DFT results

| Crystal | Space group | System | Functional | Remark | Enthalpy of formation [eV atom⁻¹] | observed |
|---|---|---|---|---|---|---|
| α-indium sesquitelluride | - | - | vdW-DF-C09 | - | -0.2 | In2Te3 (cubic, F-43m): formation enthalpy -191 kJ/mol, or -0.396 eV/atom |
| orthorhombic SrCuNiP2 | F222, No. 22 | F222 atomic arrangement | DFT-PBEsol | - | -0.7 | - |
| tetragonal Pb3Sc2O6 | I4/mmm, No. 139 | - | DFT (r2SCAN) | - | -2.2 | - |
| monoclinic Hf3TiRh4Ge4 | Pm, No. 6 | - | PET-OMat-S (machine-learned potential) | - | -0.9 | - |
| monoclinic GaLuO3 | P2/m, No. 10 | - | hybrid DFT (HSE06) | doubtful: it includes the strain energy of another functional's geometry | -2.5 | - |
| Zr3SSe5 | Cm | - | r²SCAN+D3(BJ) | - | -1.6 | - |
| tetragonal La3Pt2N3P2 | I4/mmm, No. 139 | - | DFT (r2SCAN) | - | -1.2 | - |
| Hf2Ir2Co2InSi | P-4m2 | - | DFT (r2SCAN) | - | -0.4 | - |